otherwise hydrogen-terminated Si(001) 2x1 surface with rebonded SB-type steps, reaction BH3(g) → BH2* + H* (dissociative adsorption) at the two atoms of the upper terrace's last dimer (bare Si and bare Si), 4.73 nm² cell; HSE06-D3(BJ)//r2SCAN+rVV10 with a ωB97M-V cluster correction (remark: not checked against measurements); adsorption energy before reaction, E(adsorbed) − E(separated) -2.12 eV; reaction energy relative to the separated reactants -2.16 eV
α-cristobalite SiO<sub>2</sub>(101) with 4.9 single Si-OH groups per nm², reaction O-SiH(NMe2)2* + N2O → O-Si(NMe2)2(OH)* + N2 (oxidant's insertion; following O-H* + SiH(NMe2)3 → O-SiH(NMe2)2* + HNMe2; the grafted Si is bonded to one O of the surface), 1.63 nm² cell; HSE06-D3(BJ)//r2SCAN+rVV10 (remark: not checked against measurements); adsorption energy before reaction, E(adsorbed) − E(separated) -0.31 eV; energy of reaction between isolated reactants and isolated products -4.09 eV; energy of reaction from isolated reactants to isolated products, at the best site identified -4.28 eV; E(adsorbed products) − E(separated reactants), before desorption -4.25 eV; energy of desorption of the gaseous product 0.17 eV
Si0.5Ge0.5(100)-(2×1), with one H on each dimer atom, etch step H2O2(g) → H2O (near the surface, with no covalent bond to it) + O (on the site's neighbour Si and a further Ge), with the surface's Si-Ge parted (the first reaction of H2O2 near the Si-Si back bond of (*Ge)(*GeH)(*Si)SiH), at a site with one Si that starts bonded to Si at 2.36, Si at 2.36, Si at 2.39 and Ge at 2.41 Å, 1.22 nm² cell; HSE06-D3(BJ)//r2SCAN+rVV10 with a ωB97M-V cluster correction (remark: not checked against measurements; one random arrangement of the alloy); E<sub>ads</sub> = E(surface + reactant) − E(surface) − E(reactant) -0.29 eV; reaction energy from separated reactants to product -4.26 eV
(0001)-oriented α-Al<sub>2</sub>O<sub>3</sub> with a hydroxylated surface, 15.3 bridge-bonded OH per nm², reaction O-AlMe2* + O3 → O-AlMe(OOOMe)* (oxidant's insertion; following O-H* + AlMe3 → O-AlMe2* + CH4; the grafted Al is bonded to one O and one OH of the surface), 1.37 nm² cell; RPBE//r2SCAN+rVV10 (remark: not checked against measurements; its electronic state is in doubt; the surface has already gained unpaired spins); adsorption energy before reaction, E(adsorbed) − E(separated) -0.45 eV
bare MgO(100), etch step CF3I(g) → CF3 (on 2 Mg and 1 O) + I (on 2 Mg) (CF3I breaking its C-I bond), 1.41 nm² cell; HSE06-D3(BJ)//r2SCAN+rVV10 (remark: not checked against measurements); E<sub>ads</sub> = E(surface + reactant) − E(surface) − E(reactant) -0.55 eV; reaction energy from separated reactants to product -1.86 eV
stepped (0001) surface of 4H-SiC (bilayer step height), all other surface sites capped by H, reaction SiCl2(g) → SiCl2* (addition to dangling bonds; one Si atom bonds to the bare site) at a bare C atom at a step's edge, a neighbouring C bears H, 2.62 nm² cell; ωB97M-V//r2SCAN+rVV10 with a CCSD(T) cluster correction (remark: not checked against measurements); adsorption energy before reaction, E(adsorbed) − E(separated) -0.35 eV; reaction energy relative to the separated reactants -1.71 eV
fivefold-coordinated site on GaF<sub>3</sub>(01-12), ligand transfer F* + TiCl4 → Cl* + TiFCl3, which hands Cl to a top Ga atom (originally bonded to 5 F), 2.01 nm² cell; r2SCAN+rVV10 (remark: not checked against measurements); E<sub>ads</sub> of the reactant prior to reaction (more negative = stronger binding) -1.68 eV; energy of the adsorbed products relative to the separated reactants, before desorption -1.01 eV
hydrogen-terminated germanium (111) with one Ge-H bond per top-layer atom, etch step (*Ge)SiH2F + H2O(g) → *GeH + SiH2F(OH)(g) (H2O breaking the last Si-Ge back bond), 1.25 nm² cell; rev-vdW-DF2//r2SCAN+rVV10 (remark: not checked against measurements); E<sub>ads</sub> = E(surface + reactant) − E(surface) − E(reactant) -0.28 eV; E(separated products) − E(separated reactants) -0.62 eV; reaction energy ΔE<sub>r</sub> (free reactants to adsorbed products, desorption excluded) -0.82 eV; desorption energy E<sub>des</sub> of the volatile product 0.20 eV
hydroxylated wurtzite ZnO(10-10), with 3.0 terminal OH, 3.0 bridging OH and 3.0 H2O per nm², reaction O-H* + SiMe3(NMe2) → O-SiMe3* + HNMe2 (first ligand exchange), 1.34 nm² cell; RPBE//r2SCAN+rVV10 (remark: not checked against measurements); adsorption energy before reaction, E(adsorbed) − E(separated) 0.26 eV; energy of reaction between isolated reactants and isolated products -0.04 eV; energy of reaction from isolated reactants to isolated products, at the best site identified -0.40 eV; E(adsorbed products) − E(separated reactants), before desorption 0.51 eV; energy of desorption of the gaseous product -0.55 eV
β-Si<sub>3</sub>N<sub>4</sub>(0001) surface with 6.0 OH groups and 6.0 NH groups per nm², etch step (*N)2(*NH)Si(OH) + H2O(g) → (*N)2Si(OH)2···*NH2 (H2O adding across the Si-N back bond (to *NH), with a neighbouring group of the surface as the proton's relay), 1.50 nm² cell; HSE06-D3(BJ)//r2SCAN+rVV10 (remark: not checked against measurements; the surface is metastable, as it has a lower form); E<sub>ads</sub> = E(surface + reactant) − E(surface) − E(reactant) -0.58 eV; reaction energy from separated reactants to product 1.02 eV
Ge(001)-(2×1):H surface, apart from the reacting sites, reaction Si2H6(g) → SiH3* + SiH3* (dissociative adsorption; SiH3 goes to the Ge atom and SiH3 to the Sn atom) at the two atoms of one dimer (bare Ge and bare Sn), 2.56 nm² cell; HSE06-D3(BJ)//r2SCAN+rVV10 (remark: not checked against measurements); adsorption energy before reaction, E(adsorbed) − E(separated) -0.62 eV; reaction energy relative to the separated reactants -1.99 eV
otherwise H-covered Si(001)-2×1, reaction SiH2Cl2(g) → SiH2Cl* + Cl* (dissociative adsorption; SiH2Cl goes to the P atom and Cl to the Si atom) at the two atoms of one dimer (bare Si and bare P), 2.36 nm² cell; RPBE//r2SCAN+rVV10 (remark: not checked against measurements); adsorption energy before reaction, E(adsorbed) − E(separated) 0.20 eV; reaction energy relative to the separated reactants 0.10 eV
ZnF2(110), ligand transfer F* + SiHCl(CH3)2 → Cl* + SiHF(CH3)2, which hands Cl to a top Zn atom (originally bonded to 5 F), 1.65 nm² cell; RPBE//r2SCAN+rVV10 (remark: not checked against measurements); E<sub>ads</sub> of the reactant prior to reaction (more negative = stronger binding) -0.03 eV; E<sub>rxn</sub>, isolated reactants to isolated products -0.28 eV; energy of the adsorbed products relative to the separated reactants, before desorption 0.19 eV; ΔE<sub>des</sub> of the gaseous product -0.47 eV; overall reaction energy for the lowest-energy surface structure found, separated reactants to separated products -0.42 eV
hydroxyl-terminated β-Ga<sub>2</sub>O<sub>3</sub>(010), 5.8 terminal OH and 5.8 bridging OH per nm², reaction O-GaMe2* + O3 → O-GaMe(OOOMe)* (oxidant's insertion; following O-H* + GaMe3 → O-GaMe2* + CH4; the grafted Ga is bonded to one O and one OH of the surface), 1.37 nm² cell; ωB97M-V//r2SCAN+rVV10 (remark: not checked against measurements; an electron probably moves on adsorption; the surface has already gained unpaired spins); adsorption energy before reaction, E(adsorbed) − E(separated) -0.45 eV
clean (110) surface of W, reaction Hf(NMe2)4 → Hf(NMe2)3* + NMe2* (dissociative adsorption), 1.13 nm² cell; RPBE//r2SCAN+rVV10 (remark: not checked against measurements); adsorption energy before reaction, E(adsorbed) − E(separated) -0.20 eV; reaction energy relative to the separated reactants 0.19 eV; E<sub>rxn</sub> at the most stable site found (product vs. separated reactants) -0.40 eV
HfF4(100) with one added HfF4 unit, ligand transfer F* + BCl3 → Cl* + BFCl2, which hands Cl to the added Hf atom (originally bonded to 6 F), 1.52 nm² cell; ωB97M-V//r2SCAN+rVV10 (remark: not checked against measurements); E<sub>ads</sub> of the reactant prior to reaction (more negative = stronger binding) -0.94 eV; E<sub>rxn</sub>, isolated reactants to isolated products -0.36 eV; energy of the adsorbed products relative to the separated reactants, before desorption -0.68 eV; ΔE<sub>des</sub> of the gaseous product 0.32 eV
clean β2(2×4) reconstruction of GaAs(001), reaction SiH4(g) → SiH3* + H* (dissociative adsorption) at the two atoms of one dimer (bare As and bare As), the dimer is a top one, 2.55 nm² cell; rev-vdW-DF2//r2SCAN+rVV10 (remark: not checked against measurements); adsorption energy before reaction, E(adsorbed) − E(separated) -0.28 eV; reaction energy relative to the separated reactants 0.46 eV
clean Pnma-NiSi(010) (shortest cell edge along b), etch step CCl4(g) → CCl2 (on 2 Ni) + 2 Cl (each on 1 Si), where the CCl2 is held only through its Cl, with no bond from its C to the surface (CCl4 breaking its C-Cl bond), 1.13 nm² cell; r2SCAN+rVV10 (remark: not checked against measurements; the surface is metastable, as it has a lower form); E<sub>ads</sub> of the reactant prior to reaction (more negative = stronger binding) -0.76 eV
clean Si(001)-2x1, one Ga in the nearest non-bonded like site of the top layer, reaction SiH2Cl2(g) → SiHCl2* + H* (dissociative adsorption) at the two atoms of one dimer (bare Si and bare Si), 2.36 nm² cell; RPBE//r2SCAN+rVV10 (remark: not checked against measurements); adsorption energy before reaction, E(adsorbed) − E(separated) 0.17 eV; reaction energy relative to the separated reactants -1.66 eV
a-InGaZnO<sub>4</sub> with 6.9 OH/nm², reaction O-SiHCl2* + H2O → O-SiHCl(OH)* + HCl (co-reactant's ligand exchange; following O-H* + SiHCl3 → O-SiHCl2* + HCl; the grafted Si is bonded to one O of the surface), 1.16 nm² cell; r2SCAN+rVV10 (remark: not checked against measurements; one patch of a glass that a learned potential made); adsorption energy before reaction, E(adsorbed) − E(separated) -0.80 eV; energy of reaction between isolated reactants and isolated products -0.20 eV; energy of reaction from isolated reactants to isolated products, at the best site identified -0.38 eV; E(adsorbed products) − E(separated reactants), before desorption -0.28 eV; energy of desorption of the gaseous product 0.09 eV
bare TiN(100), reaction MoO2Cl2 → MoO2Cl* + Cl* (dissociative adsorption), 1.16 nm² cell; rev-vdW-DF2//r2SCAN+rVV10 (remark: not checked against measurements); adsorption energy before reaction, E(adsorbed) − E(separated) -4.15 eV; reaction energy relative to the separated reactants -3.52 eV
a-HfO<sub>2</sub> surface, F surface density 6.7 nm⁻², ligand transfer F* + HCOOH → HCOO* + HF, which hands HCOO to a top Hf atom (originally bonded to 5 F and 1 O), 1.19 nm² cell; ωB97M-V//r2SCAN+rVV10 (remark: not checked against measurements; one patch of a glass that a learned potential made; the surface is metastable, as it has a lower form); E<sub>ads</sub> of the reactant prior to reaction (more negative = stronger binding) -1.43 eV; E<sub>rxn</sub>, isolated reactants to isolated products -0.15 eV; energy of the adsorbed products relative to the separated reactants, before desorption -0.78 eV; ΔE<sub>des</sub> of the gaseous product 0.64 eV; overall reaction energy for the lowest-energy surface structure found, separated reactants to separated products -0.19 eV
Ru(0001), with a quarter layer of O in hcp hollows (2×2), etch step *Ru + *OH + HF(g) → *Ru-F + H2O(g) (HF turning OH into H2O; once the site has reacted with 1 HF), 1.01 nm² cell; RPBE//r2SCAN+rVV10 (remark: not checked against measurements); E<sub>ads</sub> of the reactant prior to reaction (more negative = stronger binding) 0.31 eV; E<sub>rxn</sub>, isolated reactants to isolated products 0.09 eV; energy of reaction at the most favorable site found, from isolated reactants to desorbed products 0.09 eV; energy of the adsorbed products relative to the separated reactants, before desorption -0.66 eV
Y<sub>2</sub>O<sub>3</sub> (bixbyite), (111) surface, no adsorbates, ligand transfer O* + Hacac → O-H* + acac*, which hands acac to a top Y atom (originally bonded to 5 O), 1.94 nm² cell; r2SCAN+rVV10 (remark: not checked against measurements); E<sub>ads</sub> of the reactant prior to reaction (more negative = stronger binding) -1.67 eV; reaction energy from the separated reactants to the product -2.59 eV; reaction energy (from the separated reactants to the product, in the surface's lowest form found) -3.22 eV
H-covered AlN(0001) surface, reaction NH2(g) + H* → NH3(g) (abstraction by a radical) at a surface Al atom, H on three top atoms in four, 1.00 nm² cell; rev-vdW-DF2//r2SCAN+rVV10 (remark: not checked against measurements); adsorption energy before reaction, E(adsorbed) − E(separated) -2.50 eV; energy of reaction between isolated reactants and isolated products -1.25 eV; E(adsorbed products) − E(separated reactants), before desorption -3.68 eV; energy of desorption of the gaseous product 2.43 eV
clean Mo(110) slab, etch step HCl(g) → Cl (on 3 Mo) + H (on 3 Mo) (HCl breaking its H-Cl bond), 1.12 nm² cell; rev-vdW-DF2//r2SCAN+rVV10 (remark: not checked against measurements); E<sub>ads</sub> of the reactant prior to reaction (more negative = stronger binding) -0.36 eV; reaction energy from the separated reactants to the product -2.39 eV
adsorbate-free InN(10-10), reaction H2O(g) → OH* + H* (dissociative adsorption; OH goes to the In atom and H to the N atom) at two bonded surface atoms (bare In and bare N), 1.61 nm² cell; rev-vdW-DF2//r2SCAN+rVV10 (remark: not checked against measurements); adsorption energy before reaction, E(adsorbed) − E(separated) -0.72 eV; reaction energy relative to the separated reactants -2.03 eV
clean α-MoO<sub>3</sub>(010), ligand transfer O* + SiF4 → O-SiF3* + F*, which hands F to a top Mo atom (originally bonded to 6 O), 1.29 nm² cell; HSE06-D3(BJ)//r2SCAN+rVV10 (remark: not checked against measurements; the slab may be too thin); E<sub>ads</sub> of the reactant prior to reaction (more negative = stronger binding) -0.25 eV; reaction energy from the separated reactants to the product 0.75 eV
Si(001)-(2×1):H surface, apart from the reacting sites, reaction B2H6(g) → BH3* + BH3(g) (dissociative adsorption; one BH3 stays on the Si atom) at the two atoms of one dimer (bare Si and bare As), 2.36 nm² cell; r2SCAN+rVV10 (remark: not checked against measurements); adsorption energy before reaction, E(adsorbed) − E(separated) -0.19 eV; energy of reaction between isolated reactants and isolated products 1.14 eV